We ran PBEsol on r2SCAN+rVV10 geometries on an unsupported 6-cation-layer (100) slab cleaved from ferroelectric o-ZrO<sub>2</sub> (Pca21) (polar axis [001], HCl-covered surfaces (2 HCl/26 Å² each)) (remark: not checked against measurements; sensitive to the arrangement of H) and found that its magnitude of the difference between its faces' vacuum levels is 0.00 eV. When a free-standing (100)-oriented anatase TiO<sub>2</sub> film (I41/amd, 8 cation layers thick) (2×1 supercell, 2 NH<sub>3</sub> adsorbed on each surface per 72 Å² cell) is calculated with PBEsol on r2SCAN+rVV10 geometries (remark: not checked against measurements; sensitive to the arrangement of H), the magnitude of the difference between its faces' vacuum levels is 0.00 eV. We ran r2SCAN on r2SCAN+rVV10 geometries on a free-standing (010) film of 6 cation layers cut from polar orthorhombic (Pca21) HfO2 (polar axis c, with 2 HF taken up on each face per 26 Å² cell) (remark: not checked against measurements; sensitive to the arrangement of H) and found that its magnitude of the difference between its faces' vacuum levels is 0.00 eV. We ran LDA on r2SCAN+rVV10 geometries on a freestanding (211)-oriented antipolar Pbca Hf<sub>0.5</sub>Zr<sub>0.5</sub>O<sub>2</sub> thin film with a thickness of 5 cation layers (indexed using lattice parameters 10.0, 5.2 and 5.1 Å, alternating planes of hafnium and zirconium, uptake of 8 H<sub>2</sub>O per 90 Å² cell on each face) (remark: not checked against measurements; some molecules are loosely bound and turn easily; sensitive to the arrangement of H) and found that its magnitude of the difference between its faces' vacuum levels is 0.18 eV. When a (100) slab in vacuum with 6 cation layers cleaved from bulk θ-Al<sub>2</sub>O<sub>3</sub> (space group C2/m) (indices based on a 11.8 × 2.9 × 5.6 Å unit cell, 2×1 supercell, coverage of 2 HF per 33 Å² on each side) is calculated with LDA on r2SCAN+rVV10 geometries (remark: not checked against measurements; sensitive to the arrangement of H), the magnitude of the difference between its faces' vacuum levels is 0.00 eV.